DFT results

H2 adsorbed on a full inhibitor layer of trichloro(propyl)silane (bound by Si(nPr)Cl3 + H* → SiC3H7Cl2* + HCl; 2.7 per nm²) on amorphous Al2O3 surface with an OH density of 7.2 nm⁻² (slab cell with a surface area of 1.11 nm²) was studied in r²SCAN+rVV10 (remark: one patch of a glass that a learned potential made; the slab has a lower form), where its shortest H–Al distance between the molecule and the surface (H in the molecule, Al in the surface) equals 3.15 Å and its adsorbate net charge from Bader analysis equals 0.00 e.